Simulation summary

A sheet of Sn2PtS6 in C2/m (1 layer) was studied in r²SCAN+D3(BJ), where its conduction band minimum below the vacuum level equals 4.87 eV.

Se4 Sn1 Zn2 in P$\bar{4}$2m was studied in PBEsol, where its electron effective mass m* equals 0.09 m₀.

The neutral O vacancy (site 4 of 4) in Al1 Gd3 O6 in Cmc2$_1$ (40-atom cell) was studied in PBEsol, where its cell spin magnetic moment equals 84 Bohr magnetons and its maximum spin magnetic moment on a single atom equals 6.855 Bohr magnetons.

Co3 Si4 Zr2 in Cmce was studied in r²SCAN+rVV10, where its mean density of states in a window of roughly ±0.4 eV centred on E$_F$ equals 0.510 states/eV per atom.

A substitutional Ga impurity at the Si site (12-fold site) in Si7 Ti10 in P$\bar{3}$1m (1 in 14) was studied in HSE06, where its mean density of states in a window of roughly ±0.4 eV centred on E$_F$ equals 0.514 states/eV per atom.

Within PBEsol, ordered In$_{0.8}$Ga$_{0.2}$As in I$\bar{4}$m2 is found to have an elastic stiffness coefficient c$_{44}$ of 37.35 GPa, a polycrystalline Poisson's ratio ν (Hill average) of 0.288, a H$_V$ (empirical estimate) of 4.293 GPa, a v$_L$ (polycrystal) of 4.150 km/s, a S-wave velocity of the polycrystalline material of 2.264 km/s and a θ$_D$ from the mean sound velocity of 250.4 K.

The (110) surface of Co2GaAl in Fm-3m (8.0 Å film) was studied in PBEsol, where its mean density of states in a window of roughly ±0.2 eV centred on E$_F$ equals 0.793 states/eV per atom.

Within r²SCAN, the (100) K3 Ni1 O2 surface in P4$_2$/mnm (6.0 Å film) is found to have an ionisation energy of 1.77 eV.